DFT results

hybrid DFT (HSE06) predicts that Mn<sub>2</sub>Fe<sub>3</sub> (#69) (at a pressure of 6 GPa) (remark: doubtful: it relaxed to a cell whose proportions differ from the given one's by over 8%) has a density of states N(E) averaged over approximately E<sub>F</sub> ± 0.2 eV of 0.467 states/eV per atom, a spin polarization near the Fermi level of -46.30 % and a highest spin moment of any atom of 4.019 μB. DFT (r2SCAN) predicts that LaY<sub>2</sub>NC<sub>2</sub> (#164) ((0001) in-plane biaxial strain of -2%) has a density of states N(E) averaged over approximately E<sub>F</sub> ± 0.2 eV of 1.055 states/eV per atom, an energy relative to the unstrained structure of 10.62 meV atom⁻¹ and a mean in-plane stress σ<sub>∥</sub> (positive = tensile) of -5.101 GPa. DFT (r2SCAN) gives Ni<sub>2</sub>Ga<sub>2</sub>Al (#164) ((0001) in-plane biaxial strain of -1%) a density of states N(E) averaged over approximately E<sub>F</sub> ± 0.2 eV of 0.239 states/eV per atom, an energy relative to the unstrained structure of 2.776 meV atom⁻¹ and a mean in-plane stress σ<sub>∥</sub> (positive = tensile) of -3.381 GPa. DFT (r2SCAN) gives Mg<sub>3</sub>PtSi<sub>3</sub>Ge<sub>2</sub> (#189) a density of states N(E) averaged over approximately E<sub>F</sub> ± 0.2 eV of 0.282 states/eV per atom.